Task: estimate the HSE06 result for Pd substituting for Ag (next to 10 Ag and 2 Ni) in NiAg8 [I4/mmm] (1 in 24).
Answer: density of states within about 0.4 eV of the Fermi level 0.273 states/eV per atom

Q: What does WC give for trigonal intermetallic Co₅Cu₂ [P3m1]?
A: The density of states within about 0.4 eV of the Fermi level is 0.880 states/eV per atom, the spin polarisation near the Fermi level is -47.11 % and the largest spin moment on one atom is 1.625 μB.

Q: What does PBEsol give for a neutral Ru-on-Zn antisite (site 4 of 4) in Ru2CuZn9 [P4/mmm] (48-atom cell)?
A: The density of states within about 0.4 eV of the Fermi level is 0.465 states/eV per atom.

Task: estimate the HSEsol result for F substituting for Cl (site 2 of 2) in Na2AgPbCl6 [R3] (1 in 24) (remark: doubtful: the cells may differ in a second way, such as a distortion that only some of them made, so their differences needn't come from the stated change).
Answer: density of states within about 0.4 eV of the Fermi level 0.167 states/eV per atom

Q: What does BEEF-vdW give for a neutral Ir-on-Pd antisite (4-fold site) in Ca2IrPd3Ga4 [P-4m2] (30-atom cell)?
A: The density of states within about 0.4 eV of the Fermi level is 0.410 states/eV per atom.

Task: estimate the r²SCAN result for cubic FeNbF₆ (iron niobium fluoride) [Fm3̄m].
Answer: density of states within about 0.4 eV of the Fermi level 0.568 states/eV per atom, spin polarisation near the Fermi level -100 % and largest spin moment on one atom 3.696 μB

Task: estimate the PBEsol result for a neutral interstitial hydrogen atom (Hᵢ) in trigonal intermetallic Mg₃Zn₈Sn [P3m1] (36-atom cell).
Answer: density of states within about 0.4 eV of the Fermi level 0.281 states/eV per atom

Q: What does SOGGA give for the neutral silver vacancy (V_Ag) in tetragonal intermetallic LaPd₄Ag₂ [I4/mmm] (28-atom cell)?
A: The density of states within about 0.4 eV of the Fermi level is 0.455 states/eV per atom.